Computed values

Crystal & System & Functional & Weight of C-centered 2p orbitals in the relaxed anion's excess-electron orbital [%] & Weight of I-centered 5p orbitals in the relaxed anion's excess-electron orbital [%] & Weight of C-centered 2s orbitals in the relaxed anion's excess-electron orbital [%] & RMS radius of the excess-electron orbital in the relaxed anion [Å] \\
\hline
gaseous CHI2 & name: diiodomethyl radical & ωB97M-V//ωB97X-D3(BJ) & 47 & 33 & 16 & 2.0 \\